We ran r²SCAN+rVV10 on the etch step (*Si)2(*SiF)Si• + NF3(g) → (*Si)2(*SiF)SiF + NF2(g) (the dangling bond taking F from NF3) on Si(100)-(2×1), with one F on each dimer atom (1.18 nm² cell) (remark: not checked against measurements) and found that its adsorption energy ΔE$_{ads}$ of the unreacted species (more negative = more strongly bound) is -0.27 eV, its reaction energy ΔE$_{r}$ (free reactants → free products) is -3.15 eV, its reaction energy ΔE$_{r}$ (free reactants to adsorbed products, desorption excluded) is -3.30 eV and its desorption energy of the gas-phase product is 0.15 eV.

We ran HSE06-D3(BJ)//r²SCAN+rVV10 on the etch step (*O)2SiF2 + SF4(g) → (*O)SiF3 + *OSF3 (SF4 breaking the Si-O back bond; once the site has reacted with 1 HF) on single-silanol-terminated (101) surface of α-cristobalite SiO$_{2}$ with a hydroxyl density of 4.9 nm⁻² (1.63 nm² cell) (remark: not checked against measurements) and found that its adsorption energy ΔE$_{ads}$ of the unreacted species (more negative = more strongly bound) is -0.47 eV, its product energy relative to the separated reactants is 0.48 eV and its E(product) − E(separated reactants) at the best site found is 0.06 eV.